Simulation summary

[a collision-limit estimate on PBE0-D3(BJ)] gas-phase reaction FeCpEt(CO)2 → FeCpEt(CO) + CO (remark: not checked against measurements; a ground state's spin is unsure): log10 of an upper bound on the high-pressure rate constant in s⁻¹ (200 °C) = 2.5, log10 of an upper bound on the high-pressure rate constant in s⁻¹ (300 °C) = 5.2, log10 of an upper bound on the high-pressure rate constant in s⁻¹ (400 °C) = 7.0
[a collision-limit estimate on ωB97M-V//PBE0-D3(BJ)] gas-phase reaction RhF3 → RhF2 + F (remark: not checked against measurements; unsure, as CCSD(T) disagrees): log10 of an upper bound on the high-pressure rate constant in s⁻¹ (200 °C) = -9.9, log10 of an upper bound on the high-pressure rate constant in s⁻¹ (300 °C) = -5.4, log10 of an upper bound on the high-pressure rate constant in s⁻¹ (400 °C) = -2.3
[a collision-limit estimate on ωB97M-V//PBE0-D3(BJ)] gas-phase reaction ReCp(C2H4)(CO)2 → ReCp(CO)2 + C2H4 (remark: not checked against measurements): log10 of an upper bound on the high-pressure rate constant in s⁻¹ (200 °C) = -5.4, log10 of an upper bound on the high-pressure rate constant in s⁻¹ (300 °C) = -1.2, log10 of an upper bound on the high-pressure rate constant in s⁻¹ (400 °C) = 1.7
[a collision-limit estimate on ωB97M-V//PBE0-D3(BJ)] the gas-phase reaction Hf(OMe)3(OtBu) → Hf(OMe)2(OtBu) + OMe (remark: not checked against measurements): log10 of an upper bound on the high-pressure rate constant in s⁻¹ (200 °C) = -33.2, log10 of an upper bound on the high-pressure rate constant in s⁻¹ (300 °C) = -23.8, log10 of an upper bound on the high-pressure rate constant in s⁻¹ (400 °C) = -17.2